Computed values

Ni8O7 (space group Fm-3m) by r2SCAN meta-GGA => ρ_calc 6.90 g/cm3, signed distance to the hull of all other phases (positive above) 105 meV atom⁻¹, cohesive energy E_c 4.78 eV per atom
FeZr3Ru2Te3 (space group Imm2) by r²SCAN+rVV10 => ρ_calc 8.50 g/cm3, signed distance to the hull of all other phases (positive above) 96 meV atom⁻¹, cohesive energy E_c 5.56 eV per atom